Calculated properties

| Compound | Symmetry | System | Theory | Remark | Substitution energy [eV] |
|---|---|---|---|---|---|
| AuCuSn | No. 139 | Pd atom occupying a Cu lattice site (Pd_Cu), 1 of 10 replaced | LDA | doubtful: it includes the strain energy of another functional's geometry | -0.58 |